DFT results

W(110) surface with a 1/2 ML (2×1) oxygen overlayer in threefold sites, surface W atom (bonded to 2 O and 10 W, and to S of the adsorbate; 1.2 Å below the adsorbate-free surface's top heavy atom) beside the adsorbed product of the step H2S → SH* + H* (H2S dissociates at a bond to H), surface concentration Γ = 0.88 nm⁻² by r²SCAN+rVV10 (remark: the product may have lower forms) => minimum W–O bond length 2.04 angstrom, longest W–O bond length 2.08 angstrom, shortest W-W bond distance 2.67 angstrom, longest W-W bond distance 3.22 angstrom, W–S bond length to the adsorbate 2.87 angstrom